First-principles data

formula & space group & case & theory & remark & mean electron mass [electron masses] \\
\hline
Sn$_{3}$GeSi$_{2}$N$_{8}$ & Imm2, #44 & (010)-plane biaxial strain: -1.6% & PBEsol & - & 0.21 \\
Mg$_{2}$Cd$_{3}$O$_{5}$ & Imm2, #44 & - & PBEsol & - & 0.17 \\
FeOCl-type TiNBr & - & (001)-plane biaxial strain: +1.5% & r²SCAN+rVV10 & doubtful & 0.36 \\
HfZr3S8 & Amm2 & - & PBEsol & - & 0.16 \\
Ga$_{2}$AlBN$_{4}$ & Pm, #6 & - & LDA & - & 0.33 \\
NaBaZrTaO6 & F-43m & - & optB88-vdW & - & 0.47 \\
ZrTiO4 & C2/m & +1.6% uniaxial strain along [010] & PBEsol & - & 2.20 \\
GeBi2Sb2Te7 & P3m1 & -3% biaxial strain in the (0001) plane & rev-vdW-DF2 & - & 0.16 \\